First-principles data

crystal  symmetry  method  result
Fe2Pt2Pd5  C2/m, no. 12  DFT-PBEsol  unit-cell edge length a 8.631 Å; b lattice parameter 3.789 Å; c 8.182 Å; density 13.49 g/cc; mean nearest-neighbour (NN) spacing 2.669 Å; conventional unit-cell parameter β 108.0 deg
ScZrSnC  P-6m2, no. 187  PET-OMAD-S (machine-learned potential)  elastic modulus C44 63.67 GPa; Poisson's ratio (Voigt–Reuss–Hill average) 0.235; polycrystalline longitudinal elastic wave velocity vl 5.547 km s⁻¹; polycrystalline transverse sound velocity 3.266 km s⁻¹; elastic-constant Debye temperature TD 413.7 K